Calculated properties

Calculations on tetragonal InPdCa2 [P4/mmm, no. 123] with HSEsol yield a density of states within about 0.2 eV of the Fermi level of 0.380 states/eV per atom.
Calculations on AgF2 [P21/c] (+0.5% biaxial strain in the (001) plane) with AM05 yield a density of states within about 0.2 eV of the Fermi level of 0.445 states/eV per atom.
With r2SCAN+rVV10, we obtain for tetragonal FePb2O2F2 [I4/mmm, no. 139] a density of states within about 0.2 eV of the Fermi level of 0.103 states/eV per atom, a spin polarisation near the Fermi level of -52.69 % and a largest spin moment on one atom of 3.453 μB.
With DFT-HSE06, we obtain for tetragonal ZnAu [I4_1/amd, no. 141] a density of states within about 0.2 eV of the Fermi level of 0.152 states/eV per atom and a mean Fermi velocity of 14.30 10⁵ m/s.
Calculations on LaCuAs [P63/mmc] with DFT-HSE06 yield a density of states within about 0.2 eV of the Fermi level of 0.681 states/eV per atom, a shear modulus (Hill average) of 58.67 GPa, a Young's modulus (Hill average) of 144.4 GPa, an elastic constant C11 of 184.9 GPa, an elastic constant C12 of 57.48 GPa and an elastic constant C13 of 50.12 GPa.
With optPBE-vdW, we obtain for orthorhombic TiW2Ta [Imm2, no. 44] (on the lattice of TaW2Mo) a density of states within about 0.2 eV of the Fermi level of 0.950 states/eV per atom and a mean Fermi velocity of 4.119 10⁵ m/s.
Calculations on orthorhombic AlGaCuHf [Pmmm, no. 47] with DFT-HSE06 yield a density of states within about 0.2 eV of the Fermi level of 0.232 states/eV per atom and a mean Fermi velocity of 8.832 10⁵ m/s.
With DFT-r2SCAN, we obtain for Hf3TaCN3 [Pm-3m] a density of states within about 0.2 eV of the Fermi level of 0.294 states/eV per atom.
Calculations on ZrMoN [P4/nmm] (at 16 GPa) with MN15-L yield a density of states within about 0.2 eV of the Fermi level of 0.379 states/eV per atom.
Calculations on Ga2Se2Te [R-3m] (-0.5% biaxial strain in the (0001) plane) with SCAN yield a density of states within about 0.2 eV of the Fermi level of 0.259 states/eV per atom.
Calculations on A15 PdTi3 with vdW-DF-cx (remark: doubtful: the average over energy may be far from the value at the Fermi level itself, and can even change the other way) yield a density of states within about 0.2 eV of the Fermi level of 1.331 states/eV per atom.
With AM05, we obtain for Sc2S [P4/nmm] a density of states within about 0.2 eV of the Fermi level of 0.832 states/eV per atom.
Calculations on tetragonal Sn2Au2La [I4/mmm, no. 139] with MS2 yield a density of states within about 0.2 eV of the Fermi level of 0.325 states/eV per atom.
With DFT-r2SCAN, we obtain for tetragonal Mo2YSi2C [P4/mmm, no. 123] a density of states within about 0.2 eV of the Fermi level of 0.470 states/eV per atom, a Drude plasma energy (mean over directions) of 4.031 eV, a Drude plasma energy (in the basal plane) of 4.074 eV, a Drude plasma energy (along c) of 3.943 eV, a resistivity times mean free path, ρλ (mean over directions) of 14.46 10⁻¹⁶ Ω m² and a resistivity times mean free path, ρλ (in the basal plane) of 14.22 10⁻¹⁶ Ω m².
With DFT-HSE06, we obtain for orthorhombic HfLaC [Pmmn, no. 59] a density of states within about 0.2 eV of the Fermi level of 0.712 states/eV per atom.
With vdW-DF2, we obtain for FeC2N2SeS [Cm] (remark: not the ground state; doubtful: the cell isn't fully relaxed) a density of states within about 0.2 eV of the Fermi level of 0.508 states/eV per atom, a spin polarisation near the Fermi level of -66.79 % and a largest spin moment on one atom of 3.322 μB.
Calculations on tetragonal PbSiGe6 [I-4, no. 82] (+3% biaxial strain in the (001) plane, other dimensions held) with optB86b-vdW yield a density of states within about 0.2 eV of the Fermi level of 0.079 states/eV per atom, an energy relative to the unstrained cell of 16.84 meV/atom and a mean in-plane stress, positive in tension of 3.309 GPa.
Calculations on Ru4Al3Ge [Pmmm] with HISS+SOC (remark: doubtful: the k-mesh, or the interpolation on it, may be too coarse) yield a density of states within about 0.2 eV of the Fermi level of 0.373 states/eV per atom.
Calculations on Mg2ZrTi [P4mm] with OFR2 yield a density of states within about 0.2 eV of the Fermi level of 0.635 states/eV per atom and a mean Fermi velocity of 3.398 10⁵ m/s.
Calculations on tetragonal GaZr2Sb3 [P-4m2, no. 115] with DFT-HSE06 yield a density of states within about 0.2 eV of the Fermi level of 0.279 states/eV per atom.
Calculations on rhombohedral ZnCuSr2 [R3m, no. 160] with rVV10 yield a density of states within about 0.2 eV of the Fermi level of 0.656 states/eV per atom and a mean Fermi velocity of 5.061 10⁵ m/s.
Calculations on orthorhombic PbHgAg2S2Se2 [Fmm2, no. 42] with DFT-PBEsol yield a density of states within about 0.2 eV of the Fermi level of 0.251 states/eV per atom, a shear modulus (Hill average) of 12.04 GPa, a Young's modulus (Hill average) of 33.66 GPa, a Poisson's ratio (Hill average) of 0.398, a longitudinal speed of sound in a polycrystal of 3.265 km/s and a transverse speed of sound in a polycrystal of 1.343 km/s.
With HSE12s, we obtain for tetragonal RuMoW [P4/nmm, no. 129] (on the lattice of NbMoRu) a density of states within about 0.2 eV of the Fermi level of 0.432 states/eV per atom.
Calculations on Heusler TiNi2Ga [Fm-3m] with DFT (LDA) yield a density of states within about 0.2 eV of the Fermi level of 0.813 states/eV per atom and a mean Fermi velocity of 2.904 10⁵ m/s.